Calculated properties

At the DD-PBE0 level, the O-site N dopant in low-density a-InGaZnO4 (5.24 g/cc) (in place of an O atom that was bonded to two Zn (2.02, 2.04 Å) and two In (2.22, 2.23 Å)) (remark: a learned potential made the glass; not checked against measurements, and a related check on crystals missed; one site in one model) shows an energy of reaction of ½N2 with the oxygen vacancy of charge 0 to give a filled site of charge -1 (Fermi level at the bottom of the conduction band, negative if energetically favourable) of -0.85 eV and an energy of reaction of ½N2 with the oxygen vacancy of charge +2 to give a filled site of charge -1 (Fermi level at the bottom of the conduction band, negative if energetically favourable) of -2.11 eV.